Task: estimate the HSE06 on r²SCAN geometries result for an O atom (bonded to 3 Ga; 3.70 Å from the defect) at an O vacancy holding one H (charge -1; as H on metal; the missing O was bonded to 2 Ga and 1 Zn; nearest metals Ga at 1.6 Å, Zn at 1.8 Å, Ga at 3.1 Å, Zn at 3.4 Å and Ga at 3.5 Å) in a-Ga-Zn-O (cation ratio Ga:Zn = 2:1) (remark: such values missed their lab check; a learned potential made the glass; metals trap two of the electrons).
Answer: nuclear quadrupole coupling constant C_Q of ¹⁷O 5.17 MHz

Q: What does LC-ωPBE-D3(BJ)/SMD//B3LYP-D4 give for the aqueous cleavage of the Ga-O bond of Ga(OH)2(H2O)-OIn(OH)2(H2O) (a cluster model of an oxide of In, Ga, Zn or Sn, such as IGZO or ITO) by HF2⁻ (3 additional explicit water molecules, 1 M etchant, pathway in which the metal first binds the incoming group) (remark: this method missed its lab check; rough, as its top isn't a saddle; the metal has fewer neighbors than in many solids, so may react far more easily than its film; the metal may hold too few waters; ωB97M-V's barriers on metals are below measured ones; forms with a further bridge, which can be much lower, were left out)?
A: The maximum Gibbs energy rise from the reactants or any minimum to a later transition state at 25 °C is 29.8 kJ mol⁻¹ and the lg(k/s⁻¹) per bond from Eyring theory at 25 °C and c(etchant) = 1 mol/L is 7.6.

Task: estimate the r²SCAN+rVV10//rev-vdW-DF2 result for the reaction Ti(CH3)2Cp2* → Ti(CH3)2(Cp)* + (Cp)* on Si-terminated C54-TiSi2(111) precovered with 7.7 CH3 per nm² (lateral cell area: 1.82 nm²) (remark: the same calculation in rev-vdW-DF2 missed its lab check on clean surfaces' barriers; the surface itself rearranges; only an estimate, as no saddle converged; it binds differently on the clean surface).
Answer: E$_{TS}$(covered) − E$_{TS}$(clean), both relative to the gas phase 1.56 eV

Q: What does HSE06 (partly with r²SCAN force constants) + T-matrix and Boltzmann transport give for Ba at the In position (Ba$_\text{In}$) in cubic indium(III) oxide (In site with S$_6$ symmetry, charge state -1, free-carrier scattering neglected, defect concentration 1 × 10²⁰ cm⁻³, at 300 K, within the RTA) (remark: the same calculation in r2SCAN missed its lab check on dopants that give free carriers; the defect's scattering is probably a little low; rough, as an atom is too loosely held to be harmonic)?
A: The phonon frequency at 50% cumulative lattice thermal conductivity is 1.5 THz and the phonon mean free path at 50% cumulative thermal conductivity is 93 nm.

Task: estimate the HSE06 on r²SCAN geometries result for an O atom (bonded to 2 In and 1 Ga; 2.67 Å from the defect) at an O vacancy with one H 2.9 Å away (charge -1; as H on metal; the missing O was bonded to 2 In, 1 Ga and 1 Zn; the metals nearest to the vacant site are Ga at 1.4 Å, In at 2.0 Å, In at 2.2 Å, Zn at 2.4 Å and Ga at 3.2 Å) in amorphous indium gallium zinc oxide with an atomic ratio of In:Ga:Zn = 3:1:1 (remark: such values missed their lab check; a learned potential made the glass; the structure isn't a minimum in HSE06; it may ionize in a larger cell; metals trap two of the electrons, and in HSE06 such forms are almost never as stable as charge +1).
Answer: nuclear quadrupole coupling constant C_Q of ¹⁷O 2.83 MHz

Q: What does r²SCAN with HSE06 band edges give for Pd at the Hf position (Pd$_\text{Hf}$) in HZO (space group P2$_1$) (ordered alloy, at the chemical-potential limit that minimizes the defect formation energy, μ_Pd = -0.08 eV and μ_Hf = -9.21 eV referenced to the elements) (remark: not checked against measurements)?
A: The formation energy (E$_F$ = E$_g$/2) is 1.23 eV.

Task: estimate the DD-r²SCAN result for Ge on Cd's site in zinc-blende CdTe (space group F-43m) (in its lowest form at each charge) (remark: not checked against measurements).
Answer: double donor level (+/2+) above E$_v$ 0.59 eV, pressure coefficient of the (+2/+1) transition level relative to the valence band maximum -9 meV/GPa and d(E$_C$ − E$_T$)/dp, +2/+1 level 93 meV/GPa

Q: What does r²SCAN+rVV10 give for MoCl5 adsorbed on bare monoclinic HfO2(001) (coverage 0.95 per nm², intact) (remark: not checked against measurements; the surface is metastable, as it has a lower form)?
A: The E$_{ad}$ (negative values indicate attraction to the surface) is -3.83 eV.

Q: What does r²SCAN on r²SCAN+rVV10 geometries give for an O atom (in CO; bonded to C) of the adsorbed product of the step Ni(CO)4 → Ni(CO)3* + CO* on bare Rh(111) (coverage 1.01 per nm²) (remark: the product may have lower forms)?
A: The net Bader charge of the oxygen atom in the ground state is -1.11 e, the Bader atomic charge q(O) in the core-hole final state, hole charge counted is -0.73 e and the gain in QTAIM electron population of the adsorbate due to the core hole (exaggerates the charge transfer) is 0.91.

Q: What does HSE give for W at the Ga position (W$_\text{Ga}$) in beta-gallium(III) oxide (charge +1, spin 1, on the Ga site with 6 O at a mean 2.00 Å, about C1 symmetry, nucleus: O with 2 Ga at 1.84 to 1.95 Å and 1 W at 2.04 Å, 2.04 Å from the atom with the most spin)?
A: The isotropic ¹⁷O HFCC is -1.67 MHz, the anisotropic part b of the ¹⁷O hyperfine interaction (A∥ = a$_{iso}$ + 2b) is -3.85 MHz, the ¹⁷O quadrupole coupling constant is 4.90 MHz, the quadrupolar asymmetry parameter η$_Q$ is 0.47, the N↑ − N↓ in the atom's Voronoi cell is 0.102 electrons and the N$_p$↑ − N$_p$↓ in the atom's PAW sphere is 0.036 electrons.

Q: What does HSE06-D3(BJ)//r²SCAN+rVV10 give for the reaction Ti(Me2amd)* + H(Me2amd)(g) → Ti(Me2amd)2* + H* (on O) (Me2amd = N,N'-dimethylacetamidinate) at a top Ti atom (originally bonded to 5 O) on bare rutile TiO2(110) (1.15 nm² cell) (remark: not checked against measurements; a state may be metastable; crowded by its periodic images; sensitive to the slab's thickness)?
A: The reaction energy of the ligand uptake step is -0.21 eV.

Q: What does detailed balance with unit sticking on rev-vdW-DF2 give for Ru(tmm)(CO)3 adsorbed on Al/Ru-terminated RuAl(110) (tmm: trimethylenemethane) (remark: this method missed its lab check on binding energies; a pose with a barely broken bond is lower; some starts fell apart, so it may be short-lived)?
A: The log10 k$_{des}$ (s⁻¹) at 200 °C is -13.8, the log10 k$_{des}$ (s⁻¹) at 300 °C is -8.1 and the log10 k$_{des}$ (s⁻¹) at 400 °C is -4.1.

Q: What does ωB97M-V/C-PCM//B3LYP-D4 give for the wet-etch reaction in which HF in water breaks the Si-Si bond of silicon modeled as a SiH(SiH$_3$)$_2$-SiH$_3$ cluster (direct reaction in 1 M etchant without forming an adduct, 6 extra explicit solvent waters) (remark: this method missed its lab check)?
A: The free energy of the pre-reaction complex with respect to the isolated reactants at 25 °C is 33.7 kJ mol⁻¹, the ΔG$_{TS}$ (relative to separated reactants, Si-F formation, Si-Si cleavage, H transfer, T = 25 °C) is 128.0 kJ mol⁻¹ and the relative Gibbs energy of the post-reaction complex (25 °C, separated reactants as zero) is -31.6 kJ mol⁻¹.

Task: estimate the r²SCAN on r²SCAN+rVV10 geometries result for an O atom (in C4H10AlO; bonded to C and Al) of reacted AlMe2(OiPr) (split into C4H10AlClO (with Cl from the slab, with no bond to the surface) and CH3 (on Si)) on chlorine-passivated Si(111) surface with one Cl per outermost Si atom (at a coverage of 0.87/nm²) (remark: other products may be lower).
Answer: net Bader charge of the oxygen atom in the ground state -1.41 e, Bader atomic charge q(O) in the core-hole final state, hole charge counted -0.79 e and gain in QTAIM electron population of the adsorbate due to the core hole (exaggerates the charge transfer) 0.15

Task: estimate the PBEsol on HSE06 geometries result for Sc on Al's site next to Zr on Al's site in wurtzite AlN (space group P63mc) (charge 0, spin 1/2, about C1 symmetry, nucleus: Al with 4 N at 1.86 to 1.91 Å, 3.08 Å from the atom with the most spin).
Answer: ²⁷Al quadrupolar coupling constant 3.37 MHz and N↑ − N↓ in the atom's Voronoi cell 0.067 electrons

Q: What does r²SCAN-D4/SMD//B3LYP-D4 give for the aqueous cleavage of the Hf-O bond of Hf(OH)3-OHf(OH)3 (a cluster model of HfO2) by HF (no further explicit waters, etchant at 1 mol/L, a path on which the metal first binds the new group) (remark: this method missed its lab check; the metal has fewer neighbors than in many solids, so may react far more easily than its film; the metal may hold too few waters; ωB97M-V's barriers on metals are below measured ones; forms with a further bridge, which can be much lower, were left out)?
A: The maximum Gibbs energy rise from the reactants or any minimum to a later transition state at 25 °C is 60.3 kJ mol⁻¹ and the lg(k/s⁻¹) per bond from Eyring theory at 25 °C and c(etchant) = 1 mol/L is 2.2.